HfNb2Mo3N6 (P3m1) (-1.5% uniaxial strain along [1-100]) was studied in r²SCAN, where its density of states within about 0.4 eV of the Fermi level equals 0.373 states/eV per atom, its energy relative to the unstrained cell equals 2.882 meV/atom and its uniaxial stress, positive in tension equals -6.163 GPa.
Within rVV10, orthorhombic Ni6PtFe (Cmcm, no. 63) (under biaxial strain of +1.5% in the (010) plane, other dimensions fixed) is found to have a density of states within about 0.4 eV of the Fermi level of 1.207 states/eV per atom, a spin polarisation near the Fermi level of -52.54 % and a largest spin moment on one atom of 2.868 μB.
Within r²SCAN, hexagonal MoW6N7 (P-6m2, no. 187) (+1% isotropic strain within the (11-20) plane) is found to have a density of states within about 0.4 eV of the Fermi level of 0.516 states/eV per atom, an energy relative to the unstrained cell of 4.859 meV/atom and a mean in-plane stress, positive in tension of 7.573 GPa.
orthorhombic WNbS3Te (Pmm2, no. 25) (uniaxial strain ∥ [001]: +1.6%) was studied in PBE+D3(BJ) (remark: doubtful), where its density of states within about 0.4 eV of the Fermi level equals 0.456 states/eV per atom.